| Formula | Space group | System | Theory | Remark | Result |
|---|---|---|---|---|---|
| cubic In2O3 | - | gallium atom occupying an indium lattice site (GaIn), charge +1, spin 1/2, on the In site with 6 O at a mean 2.18 Å, about C1 symmetry, nucleus: O with 1 Ga at 2.13 Å and 2 In at 2.23 to 2.34 Å, with the most spin | HSE | - | ¹⁷O isotropic hyperfine coupling constant -43.2 MHz; oxygen-17 anisotropic hyperfine constant b, defined by A∥ = a + 2b -113 MHz; ¹⁷O quadrupole coupling constant -12.7 MHz; EFG asymmetry parameter η 0.11; Voronoi spin population of the atom 0.751 electrons; spin-up minus spin-down s occupation in the atom's PAW sphere 0.011 electrons |
| Br-substituted 2H-WS2 (P63/mmc, 2.08% of S replaced, N_Br = 7.7×10²⁰ cm⁻³) | - | periodically doped layered bulk, dopants neutral, r2SCAN+rVV10 cell kept as before doping | r2SCAN+rVV10 | not checked against measurements | average linear lattice strain if the cell were allowed to relax 0.086 %; c-axis strain εc for an unconstrained cell 0.211 %; basal-plane strain upon cell relaxation 0.024 %; fractional lattice constant change divided by dopant number density 1.13 Å3; calculated lattice-strain contribution to the doping-induced band gap change 0.011 eV |
| 4H-SiC | P63mc | Li on Si's site, on the 2a site with 4 C neighbours at a mean 1.88 Å | r²SCAN | - | shortest Li–C separation, defect charge 0 2.07 Å; Li dopant offset from the lattice site at q = 0 0.05 Å; shortest Li–C separation, defect charge -1 1.95 Å; Li dopant offset from the lattice site at q = -1 0.10 Å |
| amorphous SiO2 with 4.1 OH per nm² | - | reaction O-H* + MoOCl4 → O-MoOCl3* + HCl at a full inhibitor layer of (dimethylamino)trimethylsilane (bound by SiMe3(NMe2) + H* → SiC3H9* + C2H7N; 2.8 per nm²), less one molecule per cell,, 1.45 nm² cell, gas at 10 Pa | transition-state theory on HSE06-D3(BJ)//r2SCAN+rVV10 | not checked against measurements; one patch of a glass that a learned potential made; the slab has a lower form; with estimated vibrations | log10(r_net / s⁻¹) per site at 250 °C, competing reactions neglected -3.0; log10(r_net / s⁻¹) per site at 400 °C, competing reactions neglected -2.4; log10(r_net / s⁻¹) per site at 550 °C, competing reactions neglected -2.0 |
| gaseous Zr(NMe2)4 | - | name: tetrakis(dimethylamido)zirconium (TDMAZ) | ωB97X-D3(BJ) | - | Zr–N interatomic distance (central atom to ligand) 2.048 Å; smallest nitrogen–zirconium–nitrogen angle 109 deg; largest ∠N–Zr–N 111 deg |
| 4H-SiC (space group P6₃mc) in which Al replaces 6.25% of the Si atoms (3.0×10²¹ cm⁻³) | - | neutral dopants periodically arranged on hexagonal sites (4 C neighbors, symmetry 3m), undoped lattice constants from r2SCAN, SOC omitted | HSE06 on r2SCAN geometries | not checked against measurements | calculated band gap Eg of the undoped host 3.137 eV |
| amorphous indium gallium zinc oxide with an atomic ratio of In:Ga:Zn = 1:2:1 | - | O atom (bonded to 1 In, 1 Ga and 1 Zn; 2.85 Å from the defect) at an O vacancy holding two H (charge +2; as one H on metal and a hydroxyl; the missing O was bonded to 1 In, 2 Ga and 1 Zn; nearest metals Ga at 1.7 Å, Ga at 2.2 Å, In at 2.4 Å, Zn at 2.5 Å and Zn at 3.6 Å) | HSE06 on r2SCAN geometries | such values missed their lab check; a learned potential made the glass | ¹⁷O C_Q 4.64 MHz |
| nickel silicide NiSi | Pnma | MnP-type, b < a < c, uniaxial compression along [010], all other stress components relaxed | r²SCAN | - | Young's modulus E in the linear elastic regime 95 GPa |
| hydroxylated monoclinic HfO2(-111) surface (2.3 terminal OH/nm², 2.3 bridging OH/nm²) | - | intact adsorbed CoCp(CO)2, surface coverage 0.76 nm⁻² | r2SCAN on r2SCAN+rVV10 geometries | a bond of the surface opens | adsorbate-induced vacuum level shift relative to the adsorbate-free surface -0.46 eV |
| LaPdP | P63/mmc | r2SCAN structure | HSE06 + Boltzmann transport with a constant relaxation time | the same calculation in r2SCAN missed its lab check on Hall coefficients for a constant mean free path; the mean Hall coefficient's sign depends on the scattering that is assumed; so anisotropic that a polycrystal's value can lie far from the mean | ordinary RH (B ∥ a, B → 0, 295 K) 65.0 ×10⁻¹⁰ m³/C; low-field ordinary Hall coefficient RH at 295 K for B ∥ c 70.7 ×10⁻¹⁰ m³/C; ordinary Hall coefficient R0 in the weak-field limit at 295 K, averaged over directions (negative for electron-like carriers) 66.9 ×10⁻¹⁰ m³/C |
| Ti at the Σ5 symmetric tilt grain boundary on the (310) plane with [001] tilt axis in fcc Rh | - | areal solute density 1/0.91 nm⁻² | r²SCAN | this method missed its lab check | E_seg at the most favorable segregation site, relative to a substitutional site in bulk Rh (negative if bound) -0.18 eV |
| ferroelectric LiTaO3 | - | chlorine atom occupying an oxygen lattice site (ClO) | r²SCAN | - | unpaired electron number in the q = +1 state 0.0; unpaired electron number in the q = 0 state 1 |
| the gas-phase dissociative ionization e⁻ + SnF4(C2H4) → SnF4⁺ + C2H4 + 2 e⁻ | - | - | PBE0-D3(BJ)//ωB97X-D3(BJ) | not checked against measurements | thermodynamic threshold energy at 0 K 14.20 eV |
| an adlayer of PhEt on Ru(10-15) | - | 1.69 nm² cell, PhEt: ethylbenzene | rev-vdW-DF2 | - | Φ(θ = 0.6 nm⁻²) 4.27 eV; average Bader charge per adsorbate at a coverage of 0.6 nm⁻² -0.32 e; Φ(θ = 1.2 nm⁻²) 3.91 eV; average Bader charge per adsorbate at a coverage of 1.2 nm⁻² -0.27 e; Φ(θ = 1.8 nm⁻²) 3.60 eV; average Bader charge per adsorbate at a coverage of 1.8 nm⁻² -0.40 e |
| wurtzite AlN | P63mc | H on N's site, charge -1, 1 unpaired electron, H relaxed off the site, like an interstitial beside a vacancy, no free-carrier scattering, 1e20 defects/cm³ | HSE06 (partly with r2SCAN force constants) + T-matrix and Boltzmann transport | the same calculation in r2SCAN missed its lab check on dopants that give free carriers; the defect's scattering is probably a little low; leaves out scattering by the defect's spin or reorientation; the change in the bonds probably reaches beyond the atoms calculated; from a small supercell, whose images affect the defect strongly; rough, as a distortion around the defect is nearly unstable | mean phonon scattering rate at 2 THz due solely to defect-induced IFC changes 14 ns⁻¹; mean phonon scattering rate at 3 THz due solely to defect-induced IFC changes 330 ns⁻¹; mean phonon scattering rate at 4 THz due solely to defect-induced IFC changes 210 ns⁻¹; mean phonon scattering rate at 6 THz due solely to defect-induced IFC changes 160 ns⁻¹; mean phonon scattering rate at 8 THz due solely to defect-induced IFC changes 110 ns⁻¹; mean phonon scattering rate at 12 THz due solely to defect-induced IFC changes 150 ns⁻¹ |
| aqueous complexation reaction [Fe(H2O)6]³⁺ + CN⁻ = [Fe(CN)(H2O)5]²⁺ + H2O | - | ligand, in any protonation state: cyanide | ωB97M-V/SMD//B3LYP-D4 with 12 explicit outer waters | this method missed its lab check; the method's mean absolute error on like measurements is 1.8 log units; a structure keeps a stray imaginary mode | common logarithm of the equilibrium binding constant at 25 °C 6.9; standard Gibbs free energy change for the reaction at 25 °C -39.4 kJ/mol |
| hexagonal La2O3 | P-3m1 | fluorine atom occupying an oxygen lattice site (FO), charge 0, spin 1/2, on the O site with 6 La at a mean 2.73 Å, about C3v symmetry, nucleus: La with 7 O at 2.33 to 2.75 Å, 3.86 Å from the atom with the most spin, mean of 3 alike | DD-PBE0 on HSE06 geometries | this charge is never the stable one; the defect's images may have set the spin's place | Voronoi spin population of the atom 0.006 electrons |
| gaseous SeHBr | - | name: bromohydridoselenium | ωB97M-V//ωB97X-D3(BJ) | not checked against measurements | vertical ionization energy 9.32 eV; first adiabatic ionization energy 9.25 eV; vertical EA 0.58 eV; EA_ad 1.83 eV; VDE of the anion 3.06 eV |
| activated complex for oxygen diffusion into the (110) face of tantalum | - | θ_O = 1.6 atoms/nm², between the lowest energy minima in the depth ranges 0–2.15 Å and 2.15–4.3 Å | rev-vdW-DF2 | - | height of O relative to the top atomic plane of the clean surface -1.53 Å; r(O–nearest Ta) 1.97 Å; Bader charge of the oxygen atom -1.29 e |
| reaction Mo((CH3)3CN)2* → Mo(CH3C(CH2)(CH3)N)((CH3)3CN)* + H* on Mo(321) | - | - | RPBE//rev-vdW-DF2 | this method puts whole depositions too far uphill | reaction energy for separately adsorbed reactants and products -0.99 eV |
| supported Mo_2 cluster on bare TaC(100) | - | putative global minimum, unreacted with the surface | GGA-PBEsol | the same calculation in r2SCAN+rVV10 missed its lab check | Eb/n relative to isolated adatoms (positive = attractive) 1.14 eV; detachment energy of one atom to an isolated adatom 2.27 eV; formation energy per atom relative to the bulk metal 1.99 eV; Eb = (E_slab + n E_atom − E_cluster/slab)/n 5.13 eV |
| amorphous InGaZnO4 of low density (4.75 g/cm³) | - | O atom (bonded to 1 Ga and 2 Zn at 1.86 to 1.94 Å), defect-free, quenched sample 5 | HSE06 on r2SCAN geometries | such values missed their lab check; a learned potential made the glass | ¹⁷O C_Q 3.50 MHz |
| bare Ir(111) slab | - | N atom (in N2; bonded to N, and to Ir of the surface) of reacted N2O (split into N2 (on Ir) and O (on Ir)), surface coverage 0.98 nm⁻² | r2SCAN ΔSCF on r2SCAN+rVV10 geometries | not checked against measurements; other products may be lower | core-level N 1s binding-energy shift (relative to N bonded to N and O in gaseous N2O, after adding the adsorbate-free surface's work function) -6.39 eV; initial-state part of the N 1s shift (relative to N bonded to N and O in gaseous N2O, after adding the adsorbate-free surface's work function) -1.80 eV; final-state (screening) part of the N 1s shift (relative to N bonded to N and O in gaseous N2O, after adding the adsorbate-free surface's work function) -4.59 eV |
| fluorine-passivated α-Al2O3(0001) with 10.2 fluorine atoms per nm² | - | top Al atom (originally bonded to 3 F and 3 O) carrying 2 hfac (the surface has 2 F fewer), restructured surface, 1.37 nm² supercell | r2SCAN+rVV10 | a state may be metastable; the starting site has a lower form; the surface has many rebuilt forms, and lower ones may exist | Bader charge q of the aluminum atom 2.60 e; Q_Bader(ligands, total) -1.77 e; displacement of the Al atom toward the vacuum -0.11 Å; minimum Al-surface bond length 1.82 Å; number of surface bonds retained by the Al atom 3 |
| hcp Ru(0001) interlayer of 4 atomic planes between fcc Rh(111) leads | - | listed from the bottom up, strained by up to 0.4%, close-packed rows parallel, the two leads twinned | r2SCAN + Landauer transport | this method missed its lab check on sharp joins of pure metals; an idealized interface; it has moments that may be an artifact | Sharvin-corrected specific resistance 0.483 fΩ m²; ⟨R⟩, average electron reflection probability 51.6 %; Landauer–Büttiker conductance per unit area 1.069 ×10¹⁵ S/m² |
| intermetallic Ba2Cd3Bi4 | Cmce | crystal structure from r2SCAN, cell edges a, c, b in order of increasing length | HSE06 + Boltzmann transport with a constant relaxation time | the same calculation in r2SCAN missed its lab check on Hall coefficients for a constant mean free path; without dispersion, so weakly bound layers or chains may lie too far apart; the mean Hall coefficient's sign depends on the scattering that is assumed; may not be converged; so anisotropic that a polycrystal's value can lie far from the mean | ordinary RH (B ∥ a, B → 0, 295 K) -26.5 ×10⁻¹⁰ m³/C; initial slope dρ_H/dB of the ordinary Hall resistivity for B ∥ b at 295 K (negative if electron-like) -2.13 ×10⁻¹⁰ m³/C; low-field ordinary Hall coefficient RH at 295 K for B ∥ c -9.12 ×10⁻¹⁰ m³/C; ordinary Hall coefficient R0 in the weak-field limit at 295 K, averaged over directions (negative for electron-like carriers) -12.6 ×10⁻¹⁰ m³/C |
| polar orthorhombic (Pca21) HfO2 with Ce on 6.25% of the cation sites | - | (001) film at -2% biaxial strain, one quasi-random Hf30Ce2O64 cell, uniform polarization reversal with oxygen crossing the cation planes, through Pbcm | GGA-PBEsol | the same calculation in r2SCAN+rVV10 missed its lab check; real films switch at far lower fields | homogeneous-switching coercive field from the path's steepest slope, forward 20.3 MV/cm; backward intrinsic coercive field (maximum-slope estimate from the switching path) 20.2 MV/cm |
| gas-phase EI fragmentation CF3CF=CH2 + e⁻ → [H]⁺ + CF3CFCH + 2e⁻ | - | parent molecule: 2,3,3,3-tetrafluoropropene | B2GP-PLYP-D3(BJ)//ωB97X-D3(BJ) | this method's mean absolute error is over its lab check's limit | thermodynamic threshold energy at 0 K 18.46 eV |
| pre-reaction complex of the gas-phase reaction Al(CH3)3 + Si(NH2)4 → Al(CH3)2(NH2) + Si(CH3)(NH2)3 | - | singlet; second reactant: a molecular model of an amino group; surface modeled: silicon nitride | PW6B95-D3(BJ)//ωB97X-D3(BJ) | not checked against measurements | enthalpy change from the free reactants at 298 K -102.6 kJ/mol |
| O-terminated TiN(111) with 1 ML O on the sites of the next N layer and H on 1/3 of the O atoms | - | reaction C5H13O2Si* + H* → C3H8 + C2H6O2Si* at a full inhibitor layer of trimethoxy(propyl)silane (bound by Si(nPr)(OMe)3 + H* → SiC5H13O2* + CH4O; 1.8 per nm²), 1.62 nm² of surface per supercell | transition-state theory on r2SCAN+rVV10 | this method missed its lab check on layers' densities and losses; a higher saddle may lie on the way | Arrhenius activation energy of the forward reaction at 250 °C 1.81 eV; logarithmic forward prefactor log10(νf/s⁻¹) at 250 °C 13.3; base-10 logarithm of the forward rate constant in s⁻¹ at 250 °C -4.1; base-10 logarithm of the reverse rate coefficient in s⁻¹ at 250 °C 11.7 |
| the Si adatom on Si-terminated CsCl-type OsSi(111) | - | ideal cut, lowest-energy termination | PBEsol + transition-state theory with r2SCAN vibrations | the same calculation in r2SCAN missed its lab check on pure metals' adatoms; this ideal face wouldn't be stable in equilibrium | common logarithm of the diffusion coefficient of the individual defect in cm²/s at 300 °C -8.6; common logarithm of the surface mass-transport product δD (cm³/s) in stoichiometric material at 100 °C -23.4; common logarithm of the surface mass-transport product δD (cm³/s) in stoichiometric material at 300 °C -19.0; common logarithm of the surface mass-transport product δD (cm³/s) in stoichiometric material at 400 °C -17.7 |
| gaseous WOF | - | - | ωB97M(2)//PBE0-D3(BJ) | - | energy of the broken-symmetry doublet relative to the quartet 48.4 kJ/mol |